{"compound": "BaHSi₂B₂O₈F", "space_group": "Cm, no. 8", "method": "r²SCAN", "electronic contribution to the dielectric constant from r2SCAN": 2.75}